When a (111)-oriented AuCu3-type Sn3Y surface (film 8.1 angstroms in thickness) is calculated with PBE, the density of states within about 0.2 eV of the Fermi level is 0.496 states/eV per atom.